Calculations on a neutral Sc-site vacancy in Mg2ScSbO6 (R3) (40-atom cell) with TASK yield a net spin moment of the cell of 3 μB and a largest spin moment on one atom of 0.635 μB.

With PBEsol, we obtain for Mn incorporated on the Sc sublattice in Ra2ScCuO4 (P4/mmm) (1 in 4) a net spin moment of the cell of 4 μB and a largest spin moment on one atom of 3.256 μB.

With PBEsol, we obtain for Mo incorporated on the Ta sublattice in trirutile Ta2VO6 (1 in 8) (remark: not the ground state; doubtful: the moment doesn't fit the electron count, so bands are partly filled on this k-mesh) a net spin moment of the cell of 7.685 μB and a largest spin moment on one atom of 1.780 μB.

Calculations on Cu incorporated on the Mn sublattice in MgMnC2O6 (R-3) (1 in 4) with TASK (remark: doubtful: the moment doesn't fit the electron count, so bands are partly filled on this k-mesh) yield a net spin moment of the cell of 15.9 μB and a largest spin moment on one atom of 4.657 μB.